Computed values

gaseous Mo(SiMe3)F5, name: pentafluoro(trimethylsilyl)molybdenum
functional: PBE0-D3(BJ)//ωB97X-D3(BJ)
remark: not checked against measurements; lacks the spin-orbit correction; the neutral has a lower form
adiabatic electron affinity (anion is a weakly bound complex of fragments): 3.52 eV

cyclo[CCHCHCHCH] adsorbed on Si-terminated Mo5Si3(110)
functional: RPBE//rev-vdW-DF2
remark: the same calculation in rev-vdW-DF2 missed its lab check
formation energy (reference species: CH$_{4}$(g), H$_{2}$(g)): 6.85 eV